DFT results

WC run on SnSi4C2Ge3 (space group Cm), uniaxial strain ε = -1% along [001] finished: density of states within about 0.2 eV of the Fermi level = 0.114 states/eV per atom
PBE run on AuCuSnSb (space group P3m1) finished: density of states within about 0.2 eV of the Fermi level = 0.435 states/eV per atom, mean Fermi velocity = 7.736 10⁵ m/s, Drude plasma energy (mean over directions) = 6.782 eV, Drude plasma energy (in the basal plane) = 7.153 eV, Drude plasma energy (along c) = 5.969 eV, resistivity times mean free path, ρλ (mean over directions) = 10.88 10⁻¹⁶ Ω m²
LAK run on IrRh (space group Pmmm), uniaxial strain ε = -1.5% along [001] finished: density of states within about 0.2 eV of the Fermi level = 1.063 states/eV per atom
PBE run on Hf3NbC2N2 (space group Cm), -3% uniaxial strain along [001] finished: density of states within about 0.2 eV of the Fermi level = 0.292 states/eV per atom, energy relative to the unstrained cell = 14.43 meV/atom, uniaxial stress, positive in tension = -13.10 GPa
LDA run on Pd2Zn3 (space group P4/mmm) finished: density of states within about 0.2 eV of the Fermi level = 0.234 states/eV per atom
rSCAN run on TaCrAlC (space group P-3m1) finished: density of states within about 0.2 eV of the Fermi level = 0.408 states/eV per atom
PBE run on LaSbRu2O6 (space group R3) finished: density of states within about 0.2 eV of the Fermi level = 0.686 states/eV per atom
PW91 run on Pt2Ir2GeSi3 (space group Pm) finished: density of states within about 0.2 eV of the Fermi level = 0.152 states/eV per atom
LDA run on SrIn2 (space group P6/mmm) (remark: doubtful: it relaxed to a cell whose proportions differ from the given one's by over 8%) finished: density of states within about 0.2 eV of the Fermi level = 0.487 states/eV per atom, mean Fermi velocity = 7.477 10⁵ m/s, shear modulus (Hill average) = 25.77 GPa, Young's modulus (Hill average) = 63.61 GPa, elastic constant C11 = 93.64 GPa, elastic constant C12 = 30.45 GPa
PBE+D3(BJ) run on KHgH2S2 (space group P-4m2), at a pressure of 8 GPa finished: density of states within about 0.2 eV of the Fermi level = 0.244 states/eV per atom
r²SCAN run on CoCuSi2 (space group Pmc21), +1% equibiaxial strain in (001) finished: density of states within about 0.2 eV of the Fermi level = 0.285 states/eV per atom
LDA run on Au2In3Sb (space group R3m), +2% equibiaxial strain in (0001) finished: density of states within about 0.2 eV of the Fermi level = 0.386 states/eV per atom
WC run on hafnium diselenide, nanosheet, keeping the NbSe2 lattice finished: density of states within about 0.2 eV of the Fermi level = 0.245 states/eV per atom
LDA run on eta2-AlCu, uniaxial strain ε = +2.4% along [001] finished: density of states within about 0.2 eV of the Fermi level = 0.202 states/eV per atom, energy relative to the unstrained cell = 3.915 meV/atom, uniaxial stress, positive in tension = 3.981 GPa
r2SCAN+rVV10 run on 1T-vanadium ditelluride (space group P-3m1), uniaxial strain ε = +3% along [0001] finished: density of states within about 0.2 eV of the Fermi level = 0.622 states/eV per atom, mean Fermi velocity = 2.602 10⁵ m/s, spin polarisation near the Fermi level = 70.29 %, largest spin moment on one atom = 1.513 μB
SCAN run on WN (space group P63/mmc) finished: density of states within about 0.2 eV of the Fermi level = 0.284 states/eV per atom